Simulation summary

rev-vdW-DF2 run on bare Ni(111) surface, ordered monolayer of the amine C4H11N (R-NH2 → RNH2*, R = butyl), 5.5 molecules/nm², 2 per cell (remark: not checked against measurements; uncertain by about 0.2 μB) finished: adsorption-induced change in the spin magnetic moment of the ferromagnetic slab = -0.2 μB per molecule